{"compound": "tetragonal V2MoAu", "space_group": "P4/mmm, no. 123", "system": "(110) slab, d_slab = 4.4 Å", "method": "DFT (r2SCAN)", "surface energy [J/m2]": 2.0}
{"compound": "Ca2NbN3", "space_group": "C2/c", "system": "(001) surface, 7.9 Å film", "method": "DFT (r2SCAN)", "ionization energy [eV]": 3.6}
{"compound": "wurtzite-stannite Cu2HgGeS4", "space_group": "Pmn21, no. 31", "system": "In-on-Ge substitution (In_Ge), on 1 of 4 sublattice sites", "method": "hybrid DFT (HSE06)", "theoretical gap between filled and empty levels [eV]": 0.000}
{"compound": "tetragonal MgLa2Y", "space_group": "I-4m2, no. 119", "method": "DFT-PBEsol", "volume [Å³/atom]": 31}
{"compound": "La3Pd2Ag", "space_group": "R-3c", "system": "neutral La-on-Ag antisite, 24-atom cell", "method": "DFT (r2SCAN)", "largest shift of a host atom [Å]": 0.470}
{"compound": "tetragonal Ca2Zn7In", "space_group": "P-4m2, no. 115", "system": "Ni-on-Zn substitution (Ni_Zn) (site 3 of 5), dopant: Ni, 3.57%", "method": "DFT (r2SCAN)", "density of states within about 0.4 eV of the Fermi level [states/eV per atom]": 0.450}
{"compound": "monoclinic Na7LiO8", "space_group": "C2/m, no. 12", "method": "DFT-PBEsol", "volume [Å³/atom]": 12}
{"compound": "cubic Pd4MgAl3", "space_group": "Im-3m, no. 229", "method": "PET-OMAD-S (machine-learned potential)", "bulk modulus [GPa]": 141}
{"compound": "monoclinic LiTlCl4", "space_group": "C2/m, no. 12", "method": "rVV10", "mean electron effective mass [m_e]": 0.45}
{"compound": "tetragonal Sr4As2Te", "space_group": "I41/amd, no. 141", "system": "neutral As vacancy defect (Vac_As), 28-atom cell, μi = μi(pure element)", "method": "DFT-PBEsol", "formation energy [eV]": 3.5}
{"compound": "monoclinic In5Al3P7Sb", "space_group": "Pm, no. 6", "method": "hybrid DFT (HSE06)", "theoretical widest gap near the Fermi level [eV]": 1.449, "theoretical gap between filled and empty levels [eV]": 1.449}
{"compound": "monoclinic HfZr6N7", "space_group": "C2/m, no. 12", "system": "neutral Hf-on-Zr antisite (Hf_Zr) (site 3 of 3), supercell of 28 atoms", "method": "hybrid DFT (HSE06)", "density of states within about 0.4 eV of the Fermi level [states/eV per atom]": 0.267}
{"compound": "PbCO2Cl", "space_group": "C2/m", "system": "(110) surface, 8.3 Å film", "method": "PET-MAD-S 1.6 (machine-learned potential)", "surface energy [J/m2]": 0.2}
{"compound": "Ti2RhPtCu2Al2", "space_group": "P-4m2", "system": "Ag substituting for Pt, 1 in 4", "method": "hybrid DFT (HSE06)", "substitution energy [eV]": 2.7}
{"compound": "monoclinic ScAlGe", "space_group": "C2/m, no. 12", "system": "(100) slab, d_slab = 8.2 Å", "method": "HSE12+SOC", "theoretical band gap [eV]": 0.0}
{"compound": "chalcopyrite CuAlSe2", "space_group": "I-42d", "system": "In substituting for Al, 1 in 8", "method": "DFT (r2SCAN)", "lattice constant a [Å]": 5.621, "lattice constant c [Å]": 11.12, "mean distance from the doped site to its 4 nearest neighbours [Å]": 2.585, "change in volume per atom [%]": 1.647}
{"compound": "M-type yttrium orthotantalate", "system": "Sn-on-Ta substitution (Sn_Ta), on 1 of 4 sublattice sites", "method": "r2SCAN+D3(BJ)", "net spin moment of the cell [μB]": 1, "largest spin moment on one atom [μB]": 0.272}
{"compound": "tetragonal LaCr2P2", "space_group": "I4/mmm, no. 139", "system": "(101) slab, d_slab = 10.7 Å", "method": "DFT-PBEsol", "remark": "doubtful", "density of states within about 0.2 eV of the Fermi level [states/eV per atom]": 0.753, "spin polarisation near the Fermi level [%]": 7.72, "largest spin moment on one atom [μB]": 2.496}
{"compound": "tetragonal Mg3MnO4", "space_group": "I4/mmm, no. 139", "system": "(100) slab, d_slab = 6.4 Å", "method": "HSE12", "remark": "not the ground state; doubtful: this k-mesh is coarse for a metal", "electron affinity [eV]": 1.5}
{"compound": "LaZrGe", "space_group": "P4/nmm", "system": "neutral Zr interstitial, 24-atom cell", "method": "DFT-PBEsol", "density of states within about 0.4 eV of the Fermi level [states/eV per atom]": 0.969}
{"compound": "tetragonal copper iron diselenide (CuFeSe2)", "space_group": "P-42m, no. 111", "system": "Pt-on-Cu substitution (Pt_Cu) (6-fold site), on 1 of 8 sublattice sites", "method": "hybrid DFT (HSE06)", "theoretical gap between filled and empty levels [eV]": 0.000}
{"compound": "Sn2Si6C7Ge", "space_group": "Cm", "system": "neutral Si vacancy (site 3 of 6), 32-atom cell, from the pure elements", "method": "DFT-PBEsol", "remark": "doubtful: the cell, or its vacuum, may be too small for this result", "formation energy [eV]": 4.3}
{"compound": "monoclinic Ag5BiTe6", "space_group": "C2/m, no. 12", "system": "neutral Ag-on-Te antisite (Ag_Te) (site 2 of 2), supercell of 36 atoms", "method": "DFT-PBEsol", "density of states within about 0.4 eV of the Fermi level [states/eV per atom]": 0.471}
{"compound": "tetragonal W2RuNi", "space_group": "I4/mmm, no. 139", "method": "DFT-PBEsol", "formation energy [eV/atom]": 0.0}